Simulation summary

r2SCANh gives Ag2CdSiTe4 in I-42m a magnetic moment per atom of 0.00 Bohr magnetons per atom.
r2SCANh predicts that zircon (ZrSiO$_4$) has a magnetic moment per atom of 0.00 Bohr magnetons per atom.
r2SCAN predicts that CaPd$_2$Ge$_2$ in I4/mmm, No. 139 has a magnetic moment per atom of 0.00 Bohr magnetons per atom.
PBEsol gives ScHfTi$_2$Sb$_2$ in I4mm, No. 107 a magnetic moment per atom of 0.00 Bohr magnetons per atom.
r2SCAN predicts that Pr$_2$Rh$_2$Cu in Cmce, No. 64 (remark: 4f moments left out) has a magnetic moment per atom of 0.00 Bohr magnetons per atom.
r2SCAN gives Cs4P2Se9 in C2/c a magnetic moment per atom of 0.00 Bohr magnetons per atom.
HSE06 predicts that MgZn3O4 in Cm has a magnetic moment per atom of 0.00 Bohr magnetons per atom.
r2SCAN gives CdGaON in Pmn2$_1$, No. 31 a magnetic moment per atom of 0.00 Bohr magnetons per atom.
r2SCANh predicts that Mg$_3$Al$_2$N$_4$ in C2/c, No. 15 has a magnetic moment per atom of 0.00 Bohr magnetons per atom.
HSE06 gives Ni2Mn3O8 in C2/m a magnetic moment per atom of 0.38 Bohr magnetons per atom.
r2SCAN gives Sr2GeSe2S2 in Ama2 a magnetic moment per atom of 0.00 Bohr magnetons per atom.
r2SCAN+rVV10 predicts that Zr$_3$TiO$_8$ in Fmm2, No. 42 has a magnetic moment per atom of 0.00 Bohr magnetons per atom.
r2SCAN+U gives ZnFe2O4 in Imma a magnetic moment per atom of 0.00 Bohr magnetons per atom.
r2SCAN gives ScIn(BO$_3$)$_2$ in R$\bar{3}$, No. 148 a magnetic moment per atom of 0.00 Bohr magnetons per atom.
r2SCAN gives PrPtSb in P6$_3$mc, No. 186 (remark: 4f moments left out) a magnetic moment per atom of 0.00 Bohr magnetons per atom.
r2SCAN gives CaY$_2$Se$_3$ in P$\bar{3}$m1, No. 164 a magnetic moment per atom of 0.00 Bohr magnetons per atom.
r2SCAN+rVV10 gives MgGa$_2$Te$_2$S$_2$ in P$\bar{3}$m1, No. 164 a magnetic moment per atom of 0.00 Bohr magnetons per atom.
r2SCAN predicts that Ho$_3$CrC$_3$ in Cmcm, No. 63 (remark: 4f moments left out) has a magnetic moment per atom of 0.07 Bohr magnetons per atom.
r2SCAN gives Y$_2$CdGe$_2$ in P4/mbm, No. 127 a magnetic moment per atom of 0.00 Bohr magnetons per atom.
rev-vdW-DF2 gives K$_5$AuCl$_4$ in C2/m, No. 12 a magnetic moment per atom of 0.00 Bohr magnetons per atom.
r2SCAN predicts that Ni$_8$Pd$_3$As$_4$ in Fm$\bar{3}$m, No. 225 has a magnetic moment per atom of 0.00 Bohr magnetons per atom.
r2SCAN gives ruthenium dinitride in Pnnm, No. 58 a magnetic moment per atom of 0.00 Bohr magnetons per atom.
r2SCAN+rVV10 predicts that Mg2GeSe4 in Pnma has a magnetic moment per atom of 0.00 Bohr magnetons per atom.
HSE06+D3 gives LiZn$_2$InTe$_4$ in I$\bar{4}$2m, No. 121 a magnetic moment per atom of 0.00 Bohr magnetons per atom.
r2SCAN+U predicts that Cr2MoO6 in P42/mnm has a magnetic moment per atom of 0.00 Bohr magnetons per atom.
HSE06+D3 predicts that HfTeSe$_4$ in P2/m, No. 10 has a magnetic moment per atom of 0.00 Bohr magnetons per atom.
r2SCAN+rVV10 predicts that AuIrTe$_4$ in P2/m, No. 10 has a magnetic moment per atom of 0.00 Bohr magnetons per atom.
r2SCAN gives Th$_7$Rh$_3$ in P6$_3$mc, No. 186 a magnetic moment per atom of 0.00 Bohr magnetons per atom.
r2SCAN gives L12 Mn3Ir in Pm-3m a magnetic moment per atom of 0.93 Bohr magnetons per atom.
r2SCAN predicts that Ga$_2$Si$_2$O$_7$ in P2$_1$/c, No. 14 has a magnetic moment per atom of 0.00 Bohr magnetons per atom.
r2SCAN gives Ca$_3$Ag$_2$In$_9$ in Immm, No. 71 a magnetic moment per atom of 0.00 Bohr magnetons per atom.
r2SCAN gives Y$_3$CuO in Pnma, No. 62 a magnetic moment per atom of 0.00 Bohr magnetons per atom.